Calculated properties

VNb3O10 (#6) was studied in HSE06+D3, where its density ρ equals 4.362 g/cm3, its average nearest-neighbor distance equals 1.796 Å, its a-axis length equals 3.965 Å, its lattice constant b equals 3.742 Å, its unit-cell parameter c equals 12.56 Å and its lattice angle β of the conventional cell equals 90.08 °. Within DFT-r2SCAN, Hg4MgSTeSe3 (#6) is found to have a density ρ of 6.891 g/cm3, an average nearest-neighbor distance of 2.629 Å, an a-axis length of 7.592 Å, a lattice constant b of 4.366 Å, a unit-cell parameter c of 17.96 Å and a lattice angle β of the conventional cell of 98.18 °. Within DFT-r2SCAN, Co4Mo (#12) is found to have a density ρ of 9.511 g/cm3, an average nearest-neighbor distance of 2.469 Å and an average bond length from Co to its 14 closest atoms of 2.684 Å. SnHg4Sr6Ge3 (#5) was studied in DFT-PBEsol, where its density ρ equals 6.558 g/cm3, its average nearest-neighbor distance equals 2.973 Å, its a-axis length equals 6.543 Å, its lattice constant b equals 19.70 Å, its unit-cell parameter c equals 6.543 Å and its lattice angle β of the conventional cell equals 92.01 °. Within DFT-HSE06, AgScCaSrTe4 (#10) is found to have a density ρ of 5.359 g/cm3, an average nearest-neighbor distance of 3.035 Å, an a-axis length of 7.561 Å, a lattice constant b of 4.409 Å, a unit-cell parameter c of 7.791 Å and a lattice angle β of the conventional cell of 109.3 °. Within DFT-r2SCAN, HgRh2Pd2La (#44) is found to have a density ρ of 11.45 g/cm3, an average nearest-neighbor distance of 2.805 Å, an a-axis length of 5.303 Å, a lattice constant b of 5.380 Å, a unit-cell parameter c of 7.711 Å and an average bond length from Pd to its 6 closest atoms of 2.696 Å. Within DFT-PBEsol, Ba6Zn2HgIn3 (Immm) is found to have a density ρ of 5.979 g/cm3, an average nearest-neighbor distance of 3.546 Å, an a-axis length of 5.804 Å, a lattice constant b of 8.240 Å, a unit-cell parameter c of 17.42 Å and an average bond length from Zn to its 8 closest atoms of 3.552 Å. Within DFT-r2SCAN, YLu3As2SbBi (Pm) is found to have a density ρ of 8.655 g/cm3, an average nearest-neighbor distance of 2.917 Å, an a-axis length of 7.246 Å, a lattice constant b of 4.182 Å, a unit-cell parameter c of 7.339 Å and a lattice angle β of the conventional cell of 109.2 °. LiNaC2N2 (#26) was studied in DFT-PBEsol, where its density ρ equals 1.062 g/cm3, its average nearest-neighbor distance equals 1.532 Å, its a-axis length equals 3.857 Å, its lattice constant b equals 7.525 Å, its unit-cell parameter c equals 8.835 Å and its average bond length from Li to its 4 closest atoms equals 2.138 Å. Within DFT-PBEsol, Ru2B3C (Fmm2) is found to have a density ρ of 7.885 g/cm3, an average nearest-neighbor distance of 1.856 Å, an a-axis length of 5.633 Å, a lattice constant b of 9.154 Å, a unit-cell parameter c of 8.057 Å and an average bond length from B to its 3 closest atoms of 1.815 Å. NaK3OBr2 (#107) was studied in DFT-PBEsol, where its density ρ equals 2.559 g/cm3, its average nearest-neighbor distance equals 2.603 Å, its a-axis length equals 5.156 Å, its unit-cell parameter c equals 15.43 Å, its average nearest-neighbor distance for potassium atoms equals 2.565 Å and its average nearest-neighbor distance for sodium atoms equals 2.216 Å. Eu2GeAs2 (#36) was studied in DFT-PBEsol, where its density ρ equals 7.277 g/cm3, its average nearest-neighbor distance equals 2.713 Å, its a-axis length equals 4.041 Å, its lattice constant b equals 18.98 Å, its unit-cell parameter c equals 6.264 Å and its average bond length from Eu to its 6 closest atoms equals 3.059 Å.